Simulation summary

According to HSE06, Mn5SeTe4 [I-4m2] (remark: not the ground state) has a calculated band gap of 1.6 eV. According to r²SCAN, O₅Ti₄ [I4/m] (-2% (100) biaxial strain) has a calculated band gap of 0.0 eV.